Task: estimate the ωB97M-V/SMD//B3LYP-D4 with no outer waters result for the [IrCl5(H2O)]²⁻ anion in water (octahedral, spin multiplicity 1).
Answer: lowest Ir–Cl WBI 0.45, max Wiberg BO for Ir–Cl bonds 0.56 and Wiberg bond index for Ir–O(aqua) 0.28